Calculated properties

formula; space group; method; remark; result
Sc6SnSiO2; Fm-3m; WC; -; "polycrystalline longitudinal elastic wave velocity vl 6.143 km s⁻¹; aggregate shear-wave velocity VS 3.103 km s⁻¹; elastic-constant Debye temperature TD 407.4 K"
NbCu3S3Se; R3m; DFT-r2SCAN; without LO-TO splitting; highest optical phonon frequency at Γ 428 cm⁻¹
Zr2HfS6; C2/m; SCAN+rVV10; -; "hole conductivity effective mass (directional harmonic mean) 0.567 m_0; mixing energy relative to ZrS2 and HfS2 in the C2/m structure 0.402 meV atom⁻¹"
Mo5W; C2/m; PET-OMat-S (machine-learned potential); -; lowest optical phonon frequency at Γ (imaginary shown as negative) 132.5 cm⁻¹